Relaxed structures from a DFT study of interstitial Cu at the P core of the 90° Shockley partial in InP (F-43m)

They can include metastable forms and reference structures, such as a clean host or a free molecule. Learned potentials proposed many of the starting structures, and made any amorphous part.

The defect in the dipole's cell (CuIn288P288, net moment 1 μB), relaxed in r2SCAN:
577
Lattice="20.4103 -20.5032 0.021 22.9027 20.5032 -0.0398 0 0 16.707" pbc="T T T"
P 11.417 -10.686 0.012
P 21.135 -7.268 0.001
P 28.312 -7.258 0.003
In 8.956 -6.379 0.008
In 23.544 -6.402 0.001
In 30.715 -6.419 0.021
P 30.789 -3.864 0.019
P 37.728 -3.938 -0.01
P 8.858 -3.822 0.008
P 23.67 -3.844 0.004
In 18.928 -2.999 -0.004
In 26.075 -2.964 0.001
P 26.446 -0.419 -0.004
In 8.189 0.41 0.031
P 36.897 2.942 -0.005
P 22.072 2.985 -0.009
P 29.34 2.992 0
In 17.387 3.902 -0.005
In 24.493 3.86 -0.007
P 31.878 6.328 0.02
P 17.451 6.441 -0.002
P 24.603 6.417 -0.009
In 34.299 7.228 -0.022
In 19.842 7.284 -0.011
In 27.023 7.267 -0.004
P 19.852 9.832 -0.01
P 27.057 9.828 -0.014
In 15.051 10.633 0.019
In 22.247 10.695 -0.02
In 29.479 10.674 -0.007
P 29.447 13.239 -0.026
In 17.411 14.023 -0.017
In 19.67 17.488 -0.033
P 3.558 -0.441 0.059
In 31.847 3.733 0.083
P 15.023 13.176 0.063
In 33.197 -3.075 0.226
In 14.545 0.598 0.197
P 33.967 -0.612 0.87
In 12.053 0.601 1.447
P 36.029 -0.64 1.747
P 12.755 -3.73 1.925
In 12.675 -6.312 2.024
P 29.996 -0.483 2.037
P 11.427 3.041 2.01
In 6.755 3.9 2.026
In 13.786 3.95 2.038
In 9.067 7.292 2.025
P 20.874 16.634 2.049
In 23.256 17.507 2.043
P 17.648 -17.506 2.083
In 20.053 -16.645 2.091
P 19.925 -14.092 2.088
P 27.089 -14.059 2.065
In 15.031 -13.276 2.09
In 22.329 -13.238 2.088
P 15.04 -10.696 2.087
P 22.294 -10.682 2.086
P 29.455 -10.673 2.075
In 31.866 -9.891 2.083
In 10.218 -9.776 2.104
In 17.466 -9.835 2.09
In 24.693 -9.815 2.087
P 31.855 -7.358 2.089
P 17.518 -7.267 2.096
P 24.726 -7.262 2.086
P 10.237 -7.187 2.093
In 19.944 -6.415 2.093
In 27.128 -6.413 2.085
P 20.085 -3.854 2.101
P 27.224 -3.857 2.081
P 5.235 -3.819 2.095
In 36.532 -3.152 2.082
In 22.508 -2.975 2.093
In 29.623 -3.028 2.092
In 7.654 -2.922 2.132
In 15.278 -2.94 2.054
P 15.907 -0.453 2.106
P 22.864 -0.429 2.097
In 4.8 0.433 2.127
In 18.276 0.421 2.1
In 25.279 0.461 2.07
In 40.942 0.456 2.062
P 4.397 2.976 2.065
P 18.512 2.974 2.079
P 25.685 3.001 2.088
In 35.546 3.718 2.066
In 20.905 3.852 2.084
In 28.143 3.851 2.102
P 35.507 6.315 2.059
P 21.011 6.408 2.079
P 28.233 6.414 2.091
P 13.845 6.481 2.075
In 30.679 7.227 2.111
In 16.253 7.264 2.083
In 23.412 7.281 2.08
P 16.257 9.805 2.098
P 23.444 9.839 2.072
P 30.71 9.813 2.082
In 18.649 10.658 2.081
In 25.854 10.699 2.072
P 18.608 13.206 2.077
P 25.822 13.26 2.059
In 20.992 14.08 2.065
In 28.237 14.123 2.063
P 22.921 20.057 2.06
In 34.238 -6.536 2.194
P 33.03 2.876 2.223
P 7.255 -0.381 2.251
P 34.176 -4.001 2.353
In 32.332 0.406 2.585
P 12.325 -0.429 3.832
In 37.139 0.431 3.946
P 39.617 -0.437 4.04
P 13.864 -7.194 4.145
In 11.642 -2.894 4.079
In 28.825 0.422 4.089
P 14.925 2.973 4.109
P 36.868 2.971 4.126
P 7.877 3.104 4.138
In 39.305 3.838 4.119
In 10.258 3.954 4.097
P 10.26 6.491 4.115
P 29.516 13.313 4.146
In 24.594 14.092 4.149
P 24.467 16.647 4.136
In 19.665 17.524 4.115
P 21.248 -17.519 4.179
In 23.643 -16.657 4.182
P 16.286 -14.105 4.171
P 23.518 -14.104 4.177
In 18.705 -13.249 4.174
In 25.909 -13.244 4.17
P 11.423 -10.685 4.186
P 18.685 -10.688 4.173
P 25.862 -10.694 4.173
In 28.258 -9.863 4.168
In 13.837 -9.78 4.165
In 21.098 -9.832 4.174
P 21.146 -7.274 4.174
P 28.255 -7.325 4.175
In 30.669 -6.587 4.182
In 16.314 -6.379 4.18
In 23.552 -6.402 4.174
In 9.037 -6.249 4.183
P 30.639 -4.067 4.164
P 37.734 -3.914 4.175
P 16.427 -3.813 4.187
P 23.687 -3.846 4.174
P 9.074 -3.64 4.189
In 3.963 -2.992 4.179
In 18.894 -2.98 4.185
In 26.094 -2.979 4.17
P 3.599 -0.445 4.193
P 19.326 -0.444 4.241
P 26.426 -0.431 4.159
In 1.194 0.438 4.167
In 14.711 0.405 4.164
In 21.746 0.442 4.211
P 22.071 2.99 4.178
P 29.347 2.95 4.195
In 17.316 3.829 4.151
In 24.491 3.87 4.172
P 31.878 6.348 4.224
P 17.417 6.382 4.166
P 24.61 6.431 4.17
In 19.813 7.248 4.165
In 34.309 7.23 4.152
In 12.656 7.301 4.159
In 27.03 7.295 4.172
P 12.649 9.834 4.17
P 19.841 9.8 4.164
P 27.081 9.862 4.161
In 15.062 10.611 4.191
In 22.236 10.675 4.162
In 29.506 10.731 4.159
P 15.046 13.146 4.229
P 22.195 13.231 4.152
In 17.414 14.037 4.167
In 31.847 3.765 4.304
In 32.934 -3.131 4.431
In 8.361 0.59 4.378
P 32.252 -0.643 5.072
In 10.864 0.618 5.608
P 30.202 -0.624 5.98
P 36.184 -0.506 6.062
In 40.851 0.432 6.138
P 15.06 -10.661 6.25
In 29.599 -3.117 6.244
In 36.529 -3.054 6.237
P 11.428 3.056 6.164
In 13.806 3.885 6.184
P 13.838 6.43 6.234
P 35.564 6.402 6.239
In 9.071 7.29 6.217
P 18.615 13.191 6.244
P 25.816 13.246 6.239
In 20.99 14.092 6.234
In 28.231 14.101 6.233
P 20.862 16.65 6.207
In 23.246 17.522 6.217
P 22.884 20.073 6.19
P 17.617 -17.519 6.251
In 20.032 -16.661 6.262
P 19.912 -14.104 6.265
P 27.091 -14.059 6.274
In 15.079 -13.229 6.26
In 22.319 -13.249 6.266
P 22.287 -10.691 6.265
P 29.458 -10.671 6.26
In 31.863 -9.868 6.285
In 10.22 -9.775 6.272
In 17.486 -9.82 6.261
In 24.684 -9.824 6.259
P 17.536 -7.259 6.254
P 24.717 -7.271 6.264
P 31.854 -7.332 6.295
P 10.235 -7.186 6.27
In 34.253 -6.542 6.329
In 19.962 -6.41 6.263
In 27.121 -6.439 6.267
In 12.674 -6.32 6.256
P 20.109 -3.854 6.26
P 27.2 -3.886 6.268
P 5.222 -3.847 6.259
P 12.74 -3.733 6.259
In 22.535 -2.978 6.268
In 7.631 -2.936 6.257
In 15.24 -2.947 6.297
P 7.057 -0.437 6.345
P 22.932 -0.437 6.278
In 4.677 0.432 6.318
In 18.111 0.432 6.306
In 25.344 0.461 6.272
P 4.399 2.985 6.26
P 18.468 2.974 6.255
P 25.679 3.007 6.263
In 20.881 3.846 6.259
In 35.648 3.84 6.254
In 6.765 3.897 6.255
In 28.123 3.857 6.252
P 20.997 6.403 6.259
P 28.229 6.42 6.26
In 16.241 7.239 6.252
In 23.402 7.273 6.256
In 30.66 7.272 6.283
P 16.259 9.778 6.27
P 23.439 9.831 6.253
P 30.702 9.845 6.255
In 18.649 10.643 6.252
In 25.851 10.687 6.251
P 34.215 -4.004 6.409
P 15.642 -0.4 6.387
P 33.229 2.937 6.383
In 33.895 0.455 6.693
P 10.719 -0.415 8.038
In 37.387 0.395 8.117
In 29.126 0.435 8.242
In 25.899 -13.193 8.345
P 25.881 -10.646 8.349
In 13.849 -9.813 8.346
In 28.284 -9.806 8.345
P 13.899 -7.24 8.322
In 16.339 -6.41 8.348
P 16.481 -3.851 8.346
P 37.725 -3.939 8.309
In 11.299 -2.928 8.264
P 19.334 -0.459 8.346
P 39.776 -0.456 8.264
P 26.632 -0.427 8.279
In 21.747 0.44 8.342
P 36.889 2.928 8.318
P 7.946 2.993 8.326
P 22.063 2.988 8.346
P 29.39 2.982 8.309
P 14.945 3.134 8.333
In 39.299 3.845 8.312
In 10.293 3.92 8.26
In 17.364 3.89 8.346
In 24.487 3.867 8.349
P 24.6 6.422 8.348
P 10.26 6.458 8.302
In 34.312 7.246 8.331
In 12.659 7.266 8.324
In 19.826 7.278 8.347
P 12.652 9.803 8.342
P 19.844 9.827 8.35
P 27.06 9.829 8.343
In 22.24 10.693 8.339
P 29.455 13.249 8.332
P 22.193 13.25 8.329
In 17.412 14.02 8.324
In 24.597 14.106 8.326
P 24.473 16.662 8.309
In 19.663 17.492 8.299
P 21.231 -17.521 8.354
In 23.625 -16.654 8.361
P 16.288 -14.097 8.352
P 23.519 -14.096 8.355
In 18.707 -13.242 8.356
P 11.422 -10.672 8.365
P 18.684 -10.679 8.354
In 21.099 -9.825 8.355
P 21.149 -7.264 8.356
P 28.314 -7.255 8.357
In 8.965 -6.37 8.362
In 23.56 -6.397 8.357
In 30.717 -6.421 8.377
P 30.792 -3.858 8.367
P 8.875 -3.805 8.364
P 23.708 -3.837 8.357
In 3.98 -2.98 8.355
In 18.93 -2.999 8.352
In 26.122 -2.959 8.361
P 3.561 -0.441 8.419
In 1.13 0.429 8.354
In 8.267 0.432 8.397
In 31.867 3.8 8.408
P 17.429 6.431 8.352
P 31.883 6.375 8.36
In 27.024 7.266 8.354
In 15.061 10.598 8.357
In 29.481 10.682 8.353
P 15.039 13.132 8.381
In 14.627 0.629 8.499
In 33.213 -3.115 8.561
P 33.983 -0.646 9.053
P 36.018 -0.651 10.003
In 11.929 0.628 9.996
P 12.746 -3.747 10.291
P 17.63 -17.514 10.432
In 20.038 -16.651 10.442
P 19.92 -14.096 10.441
P 27.088 -14.053 10.419
In 15.034 -13.278 10.442
In 22.325 -13.239 10.442
P 15.043 -10.696 10.44
P 22.298 -10.682 10.44
P 29.45 -10.67 10.431
In 31.855 -9.879 10.445
In 17.469 -9.834 10.444
In 24.697 -9.812 10.443
P 17.523 -7.265 10.449
P 24.739 -7.257 10.443
In 19.952 -6.413 10.445
In 27.141 -6.4 10.446
In 12.673 -6.332 10.382
P 20.101 -3.851 10.45
P 27.264 -3.844 10.446
In 36.531 -3.158 10.405
In 15.258 -2.97 10.41
In 22.53 -2.973 10.438
P 30.058 -0.457 10.417
P 22.927 -0.43 10.415
In 18.231 0.434 10.439
In 25.376 0.444 10.362
In 40.857 0.439 10.391
P 4.405 2.978 10.421
P 18.489 2.982 10.434
P 25.707 2.992 10.42
P 11.417 3.087 10.379
In 35.538 3.71 10.4
In 28.171 3.815 10.435
In 6.76 3.908 10.389
In 20.895 3.854 10.435
In 13.789 3.968 10.436
P 35.515 6.312 10.404
P 21.002 6.409 10.435
P 28.246 6.387 10.431
P 13.841 6.491 10.437
In 9.065 7.296 10.385
In 16.253 7.267 10.447
In 23.407 7.28 10.436
P 23.442 9.839 10.429
P 30.71 9.809 10.439
In 18.642 10.667 10.438
In 25.853 10.698 10.429
P 18.594 13.217 10.433
P 25.823 13.26 10.417
In 20.979 14.089 10.417
In 28.238 14.124 10.422
P 20.851 16.643 10.397
In 23.236 17.512 10.394
P 22.86 20.058 10.392
In 10.218 -9.781 10.461
P 31.843 -7.345 10.457
P 10.233 -7.191 10.45
In 34.257 -6.615 10.51
P 5.24 -3.816 10.454
In 29.671 -3.005 10.471
In 7.659 -2.916 10.487
P 15.821 -0.453 10.472
In 4.813 0.434 10.477
P 33.028 2.917 10.518
In 30.684 7.222 10.473
P 16.253 9.806 10.459
P 34.222 -4.109 10.624
P 7.281 -0.371 10.593
In 32.431 0.423 10.775
P 12.355 -0.459 12.277
In 37.012 0.382 12.316
In 11.629 -2.934 12.449
P 39.558 -0.436 12.395
P 21.239 -17.519 12.527
In 23.635 -16.654 12.532
P 16.275 -14.125 12.524
P 23.519 -14.1 12.529
In 18.694 -13.261 12.527
In 25.91 -13.232 12.526
P 11.425 -10.697 12.539
P 18.681 -10.698 12.526
P 25.875 -10.68 12.528
In 13.838 -9.788 12.52
In 21.095 -9.838 12.528
In 28.27 -9.832 12.524
P 21.147 -7.278 12.527
P 28.285 -7.289 12.534
P 13.865 -7.2 12.503
In 30.689 -6.479 12.546
In 16.313 -6.379 12.531
In 23.553 -6.403 12.527
In 9.032 -6.257 12.543
P 37.705 -3.891 12.535
P 16.427 -3.809 12.539
P 23.693 -3.849 12.523
P 9.063 -3.645 12.55
In 3.951 -2.99 12.53
In 18.897 -2.979 12.527
In 26.104 -2.979 12.53
P 3.563 -0.445 12.517
P 26.434 -0.435 12.488
In 1.153 0.433 12.495
In 21.753 0.434 12.518
In 28.853 0.416 12.513
P 29.356 2.949 12.548
P 36.83 2.942 12.474
P 14.929 2.986 12.489
P 22.078 2.983 12.515
P 7.877 3.108 12.499
In 17.324 3.841 12.526
In 39.271 3.81 12.47
In 24.504 3.852 12.51
In 10.254 3.965 12.502
P 17.415 6.392 12.532
P 24.616 6.416 12.514
P 10.26 6.498 12.475
In 34.313 7.214 12.505
In 12.656 7.309 12.528
In 19.812 7.254 12.525
In 27.039 7.275 12.515
P 12.648 9.841 12.525
P 19.835 9.807 12.52
P 27.083 9.846 12.51
In 22.231 10.68 12.517
In 29.507 10.719 12.518
P 22.184 13.236 12.504
P 29.514 13.304 12.504
In 17.396 14.059 12.522
In 24.585 14.095 12.501
P 24.452 16.649 12.485
In 19.641 17.536 12.468
P 30.721 -3.944 12.57
P 19.309 -0.439 12.565
In 14.727 0.428 12.591
In 31.862 3.727 12.65
P 31.887 6.322 12.578
In 15.062 10.618 12.558
P 15.036 13.15 12.596
In 33.098 -3.105 12.681
P 33.665 -0.633 12.691
In 8.366 0.594 12.737
Cu 31.866 -0.492 13.875
In 10.84 0.596 14.023
In 40.823 0.422 14.482
P 11.44 3.04 14.537
P 22.869 20.075 14.537
P 17.6 -17.526 14.604
In 20.017 -16.669 14.611
P 19.907 -14.111 14.617
P 27.089 -14.057 14.626
In 22.313 -13.255 14.618
In 15.073 -13.24 14.613
P 15.057 -10.67 14.604
P 22.282 -10.697 14.619
P 29.46 -10.661 14.613
In 10.22 -9.785 14.625
In 17.482 -9.825 14.611
In 24.679 -9.83 14.613
In 31.861 -9.845 14.634
P 17.531 -7.263 14.605
P 24.707 -7.281 14.62
P 31.858 -7.308 14.643
P 10.235 -7.195 14.625
In 19.956 -6.413 14.611
In 27.107 -6.445 14.623
In 12.674 -6.322 14.615
P 5.212 -3.851 14.607
P 20.099 -3.856 14.605
P 27.181 -3.905 14.632
P 12.743 -3.733 14.626
In 29.56 -3.055 14.643
In 22.525 -2.982 14.609
In 36.539 -3.026 14.634
In 7.617 -2.927 14.618
P 29.856 -0.556 14.623
P 36.348 -0.469 14.606
P 22.908 -0.44 14.603
In 4.637 0.429 14.643
In 25.321 0.454 14.595
P 4.388 2.985 14.607
P 18.489 2.971 14.611
P 25.684 2.999 14.61
In 20.898 3.84 14.604
In 35.637 3.817 14.616
In 6.754 3.898 14.614
In 13.824 3.877 14.593
In 28.13 3.854 14.611
P 13.84 6.426 14.592
P 21.006 6.399 14.607
P 28.231 6.415 14.613
P 35.561 6.384 14.598
In 30.671 7.244 14.641
In 9.068 7.299 14.577
In 16.239 7.251 14.623
In 23.411 7.266 14.602
P 16.253 9.794 14.642
P 23.441 9.825 14.6
P 30.706 9.823 14.611
In 18.644 10.655 14.608
In 25.851 10.68 14.597
P 18.602 13.203 14.598
P 25.811 13.24 14.585
In 20.98 14.099 14.587
In 28.224 14.098 14.585
P 20.845 16.656 14.56
In 23.232 17.525 14.568
In 34.255 -6.504 14.702
In 15.246 -2.929 14.653
P 7.005 -0.436 14.663
In 18.119 0.429 14.666
P 34.218 -3.969 14.784
P 15.664 -0.391 14.785
P 33.221 2.901 14.758
In 33.996 0.44 15.123
P 10.573 -0.448 16.38
In 11.273 -2.918 16.614
In 37.495 0.427 16.63
In 10.292 3.906 16.632
P 21.224 -17.523 16.702
In 23.617 -16.656 16.71
P 16.29 -14.091 16.709
P 23.518 -14.098 16.707
In 18.709 -13.241 16.709
In 25.898 -13.196 16.7
P 18.68 -10.68 16.706
P 25.88 -10.649 16.703
In 13.843 -9.819 16.699
In 21.095 -9.827 16.706
In 28.283 -9.807 16.7
P 13.897 -7.246 16.678
In 16.336 -6.41 16.7
P 16.482 -3.855 16.696
In 3.976 -2.981 16.702
P 19.355 -0.465 16.695
P 39.858 -0.455 16.672
In 1.131 0.427 16.696
In 21.755 0.439 16.686
In 28.871 0.473 16.687
P 7.937 2.984 16.673
P 15.011 3.107 16.69
In 39.307 3.855 16.673
P 10.26 6.45 16.652
In 12.658 7.267 16.677
P 12.654 9.805 16.684
P 22.195 13.251 16.675
In 24.598 14.105 16.673
P 24.47 16.66 16.653
